Computed values

| crystal | case | theory | remark | result |
|---|---|---|---|---|
| gas-phase reaction InCl2(OSiH3) → InCl2 + OSiH3 | - | ωB97M-V//PBE0-D3(BJ) | not checked against measurements | bond dissociation enthalpy at 298 K 355.8 kJ/mol; Δ_rG (298 K, 1 bar) 308 kJ/mol; Δ_rG (500 K, 1 bar) 273 kJ/mol; Δ_rG (700 K, 1 bar) 238 kJ/mol |
| the gas-phase reaction WOCl4(AsH3) → WOCl4 + AsH3 | - | PBE0-D3(BJ) | this method missed its lab check | bond dissociation enthalpy at 298 K 34.7 kJ/mol; entropy change of the reaction at 298 K and 1 bar 147 J/(mol K) |
| gas-phase reaction SnMe2Cl2 → SnMe2Cl + Cl | - | r2SCAN-D4//PBE0-D3(BJ) | - | bond dissociation enthalpy at 298 K 389.7 kJ/mol |
| the gas-phase reaction Pt(acac)2 → Pt(acac) + acac | acac: acetylacetonato | PBE0-D3(BJ) | not checked against measurements | bond dissociation enthalpy at 298 K 459.7 kJ/mol; entropy change of the reaction at 298 K and 1 bar 243 J/(mol K) |